Calculated properties

EuSnSeTe in No. 119; r2SCAN; calculated bandgap energy: 0.00 eV